DFT-PBEsol run on monoclinic DyHO2 (space group #11) finished: mean distance from the Dy site to its 7 nearest neighbours = 2.326 Å